Simulation summary

compound; symmetry; system; method; lattice constant c [Å]; density [g/cm³]; mean distance to the nearest neighbour [Å]; shortest distance from In to its first shell of neighbours [Å]; longest distance from In to its first shell of neighbours [Å]; mean transverse strain [%]
ordered In0.5GaAl0.5O3; R3, rhombohedral; [1-100] axis strained uniaxially by -3%; PBEsol; 13.75; 6.236; 1.920; 2.066; 2.278; 0.993